r2SCAN on HSE06 geometries gives the point defect N$_{i}$ in wurtzite GaN (charge +2, spin 1/2, about C1 symmetry, nucleus: Ga with 4 N at 1.89 to 2.05 Å, 2.77 Å from the atom with the most spin) a quadrupole coupling eQVzz/h of ⁶⁹Ga of 65.6 MHz and a net spin on the atom (in its Voronoi cell) of 0.035 electrons. r2SCAN meta-GGA predicts that an O atom (bonded to 2 In, 1 Ga and 1 Zn at 1.85 to 2.38 Å) in low-density a-InGaZnO$_4$ model with ρ = 5.24 g·cm⁻³ (sample 5, generated by quenching, no defect introduced) (remark: such values missed their lab check; a learned potential made the glass) has a quadrupole coupling C_Q of ¹⁷O of 4.12 MHz and a field-gradient asymmetry η of 0.44. r2SCAN meta-GGA predicts that V_O with added F near the a-HfO$_2$/a-SiO$_2$ interface (z = 1.2 Å into amorphous HfO$_2$, with z = 0 at interface 1) (remark: one site in one model; includes a wider rearrangement of the stack; not checked against measurements) has a binding energy (positive if bound) relative to a free F atom (charge +1 before and after) of 7.03 eV and a binding energy (positive if bound) relative to a free F atom (Fermi level at the CBM of amorphous HfO2) of 5.56 eV. HSE06+rVV10 on r2SCAN+rVV10 geometries predicts that single palladium adatom on suspended monolayer SnS$_2$ (1T polytype) without defects (remark: the same calculation in r2SCAN+rVV10 missed its lab check) has a binding energy (at its deepest site, against the free atom, positive if bound) of 3.05 eV and an energy relative to the free atom (at the transition state for passing through) of -0.96 eV. transition-state theory on r2SCAN+rVV10 predicts that the reaction O-H* + MoO2Cl2 → O-MoO2Cl* + HCl on 4H-SiC(0001), with one OH on each top Si atom (0.98 nm² cell, gas at 10 Pa) (remark: this method missed its lab check on sticking probabilities; a higher saddle may lie on the way; a lower path may exist; on the hexagonally stacked one of this polytype's two terraces) has a Arrhenius activation energy of the reaction from the adsorbed state (250 °C) of 0.57 eV, a log10 of the prefactor of the reaction from the adsorbed state in s⁻¹ (250 °C) of 10.3, a log10 of the rate constant of the reaction from the adsorbed state in s⁻¹ (250 °C) of 4.8, a log10 of the reverse rate constant in s⁻¹ (250 °C) of 1.8 and a log10 of the reaction probability per collision (250 °C) of -8.4. RPBE//r2SCAN+rVV10 gives the reaction 1/2 H2(g) → H(surface) on Cu(100) surface carrying 7.9 adsorbed hydrogen atoms per nm², with no termination before adsorption (1.01 nm^2 surface supercell) (remark: r2SCAN+rVV10 missed its lab check; a rebuilt layer, which a real surface needn't reach) a mean reaction energy (from zero up to this coverage) of -0.04 eV and a mean reaction energy (from 3.9 per nm² up to this coverage) of -0.09 eV. B2GP-PLYP-D3(BJ)//ωB97X-D3(BJ) gives the electron-induced dipolar dissociation of gaseous GeH$_2$(NH$_2$) into H⁻ and GeH(NH$_2$)⁺ (remark: not checked against measurements) a thermochemical threshold energy at 0 K of 9.79 eV. harmonic transition-state theory on optB88-vdW//rev-vdW-DF2 gives the reaction Cu(CH3CH(CH2)CH3)* + H* → Cu* + CH3CH(CH3)CH3* on Al-terminated θ-CuAl2(001) (remark: the same calculation in rev-vdW-DF2 missed its lab check on barriers; the surface itself rearranges) a log10 of the backward rate constant in s⁻¹ (300 °C, per site at unit coverages) of 2.6. r2SCAN-D4//ωB97X-D3(BJ) predicts that Ag(O$_2$CH) → Ag + O$_2$CH (gas phase) (remark: not checked against measurements) has a bond dissociation energy at 0 K of 2.85 eV. transition-state theory on rev-vdW-DF2//r2SCAN+rVV10 predicts that the reaction HfCp(NMe2)3 → Hf(C5H5)(NMe2)2* + NMe2* (HfCp(NMe2)3 = (cyclopentadienyl)tris(dimethylamido)hafnium) at a full inhibitor layer of 1,3-dimethylimidazol-2-ylidene (bound by IMe → C5H7N2* + ½ H2; 3.4 per nm²) on bare tungsten(110) (at a gas pressure of 10 Pa, in a 1.48 nm² simulation cell) (remark: not checked against measurements; from a constrained structure, not a true saddle; the inhibitors move aside, over an unknown barrier; with estimated vibrations) has a log10 of the rate constant of the reaction from the adsorbed state in s⁻¹ (250 °C) of -45.4. r2SCAN meta-GGA predicts that an Li atom inserted into amorphous Nb$_2$O$_5$ (for q = +1, averaged over cells with only the lowest-energy site of each counted) (remark: a learned potential made the glass) has a Bader charge of Li of 0.92 e and a net spin moment of 0 μB. RPBE-D3//r2SCAN+rVV10 predicts that trimethylchlorosilane (TMCS) on a bare (110)-oriented In$_{0.5}$Ga$_{0.5}$As substrate (molecular adsorption, coverage 0.69 nm⁻²) (remark: the same calculation in r2SCAN+rVV10 missed its lab check; the alloy is an ordered stand-in) has an adsorption energy (negative if bound) of -0.51 eV. rev-vdW-DF2 gives the adsorbed acetylacetonato complex Zn(C$_2$H$_5$)(acac) on Mo(110) (acac: acetylacetonate) (remark: some starts fell apart, so it may be short-lived) a longest Zn-O bond length within the adsorbate of 2.27 Å, a longest C-O bond length within the adsorbate of 1.39 Å and a C-H bond length within the adsorbate of 1.16 Å. rev-vdW-DF2 predicts that the reaction CH3O* → CH3* + O* on Al-terminated Al3Ti(110) (remark: not checked against measurements) has a reaction energy (each species adsorbed separately) of -1.06 eV. PBEsol ΔSCF on r2SCAN+rVV10 geometries predicts that a surface Hf atom (bonded to 6 O and H; 1.7 Å below the adsorbate-free surface's top heavy atom) beside reacted Ta(NMe2)5 (turned into C10H31N5Ta (with H from the slab, on Hf and O)) on hydroxylated m-HfO$_2$($\bar{1}$11) with terminal and bridging OH coverages of 2.3 and 2.3 nm⁻² (adsorbed at an areal density of 0.76/nm²) (remark: its lab check passed, but had no case like this; its calibration, in a metal, may not carry over; other products may be lower; less sure, as electrons probably drifted into a level that the hole pulls down; less sure for a transition metal in a compound) has a core-level Hf 4f7/2 binding energy (from the vacuum level of the adsorbate-free surface, calibrated to one measured line) of 21.10 eV. rev-vdW-DF2 predicts that the elementary step CH$_3$CHCH$_2$* + * → CH$_3$CHCH* + H* on C54-TiSi$_2$(111) with Si termination (remark: this method missed its lab check) has an activation barrier from the adsorbed reactant of 0.72 eV and an energy of the transition state relative to the gas-phase reactant of -0.04 eV.